When undoped Ag2GeTe3 (phase not stated) is measured, the band gap is 0.25 eV (existence of the compound disputed). PBE0 gives Nb substituting for Ge in Ag2GeTe3 in Cc (substituted fraction x = 1/6) (remark: doubtful) a calculated largest gap near EF of 1.062 eV and a calculated E_LUMO − E_HOMO of 1.062 eV. MS-PBEl predicts that Sc6Sn2O in Fm-3m (remark: doubtful: it includes the strain energy of another functional's geometry) has an E_f of -1.0 eV atom⁻¹.